DFT results

| Formula | Space group | Case | Theory | Computed bandgap energy [eV] | lab value |
|---|---|---|---|---|---|
| thallium indium disulfide-II | - | - | DFT (r2SCAN) | 0.79 | TlInS2 (C2/c): band gap = 2.2 eV (indirect) |
| CuRu3Al2 | P-3m1 | on the lattice of NbRu3Al2 | DFT-PBEsol | 0.00 | - |
| CaZn2P2 | P-3m1 | - | r2SCANh | 1.61 | - |
| trigonal TiW3Al2C2 | P3m1, trigonal | - | BLYP | 0.00 | - |